compound  space group  case  functional  remark  result
Ti2Co2Pd  P4/mbm  (100) surface, 13.5 Å film  DFT-PBEsol  -  near-Fermi-level density of states (DOS, window half-width ≈ 0.2 eV) 0.985 states/eV per atom
intermetallic Mg₃Y₃CuZn₂(101̄0) surface  P6̄2m  thickness t = 6.4 Å  r2SCAN+SOC  -  near-Fermi-level density of states (DOS, window half-width ≈ 0.2 eV) 1.031 states/eV per atom
calcium indium fluoride (CaInF₆)  Fm3̄m  (001) slab, thickness t = 8.6 Å  DFT-r2SCAN  -  near-Fermi-level density of states (DOS, window half-width ≈ 0.2 eV) 2.329 states/eV per atom
intermetallic Y₂ScAu₂  P4/mbm  -  N12  -  near-Fermi-level density of states (DOS, window half-width ≈ 0.2 eV) 1.551 states/eV per atom
intermetallic Au₈Sn(001) surface  I4/mmm  thickness t = 4.1 Å  DFT-r2SCAN  -  near-Fermi-level density of states (DOS, window half-width ≈ 0.2 eV) 0.337 states/eV per atom
hafnium palladium silicide (HfPd₂Si₂)  I4/mmm  (100) slab, thickness t = 7.8 Å  DFT-PBEsol  -  near-Fermi-level density of states (DOS, window half-width ≈ 0.2 eV) 0.693 states/eV per atom
Ta₂WS₅Se  Cm  -  OFR2  -  near-Fermi-level density of states (DOS, window half-width ≈ 0.2 eV) 0.567 states/eV per atom
AgSb₂Te₄  R3̄m  -  r2SCAN+D3(BJ)  -  near-Fermi-level density of states (DOS, window half-width ≈ 0.2 eV) 0.413 states/eV per atom
VRuRhZn  F-43m  (110) surface, 6.3 Å film  HISS+SOC  -  near-Fermi-level density of states (DOS, window half-width ≈ 0.2 eV) 0.474 states/eV per atom
Y₃RhPd₂InSn₂(010) surface  Amm2  thickness t = 19.9 Å  vdW-DF-cx  doubtful  near-Fermi-level density of states (DOS, window half-width ≈ 0.2 eV) 0.479 states/eV per atom
intermetallic MoAl₄  I4/m  -  DFT (LDA)  -  near-Fermi-level density of states (DOS, window half-width ≈ 0.2 eV) 0.522 states/eV per atom
hafnium titanium nickel silicide (HfTiNiSi₃)  Amm2  -  mBEEF  -  near-Fermi-level density of states (DOS, window half-width ≈ 0.2 eV) 0.676 states/eV per atom
ordered Zr₀.₇₅Ti₀.₂₅N  I4/mmm  -  r2SCAN+SOC  -  near-Fermi-level density of states (DOS, window half-width ≈ 0.2 eV) 0.372 states/eV per atom
BaPd2Sb2  -  (100) film, about 7 Å thick, with Cu for the outermost Pd  DFT-r2SCAN  doubtful  near-Fermi-level density of states (DOS, window half-width ≈ 0.2 eV) 0.466 states/eV per atom
SrMgPdGe2  I-4m2  -  HSE12s  -  near-Fermi-level density of states (DOS, window half-width ≈ 0.2 eV) 0.268 states/eV per atom
intermetallic FeCo₂(101̄0) surface  P3̄m1  thickness t = 10.2 Å  DFT-PBEsol  -  near-Fermi-level density of states (DOS, window half-width ≈ 0.2 eV) 1.027 states/eV per atom; spin polarization near the Fermi level -70.93 %; max. atomic spin moment m_s 2.884 μ_B